Calculated properties

DFT (r2SCAN) run on a-InGaZnO4 model prepared by cooling at 3 K/ps, O atom (bonded to 1 In and 2 Ga; 3.29 Å from the defect) at an O vacancy holding one H (charge +1; as H on metal; the missing O was bonded to 2 In and 1 Ga; nearest metals Ga at 1.9 Å, In at 2.0 Å, In at 2.4 Å, Ga at 3.3 Å and Zn at 3.4 Å) (remark: such values missed their lab check; a learned potential made the glass) finished: electric quadrupole coupling constant C_Q of the O-17 nucleus = 6.02 MHz, electric-field-gradient (EFG) asymmetry η = 0.15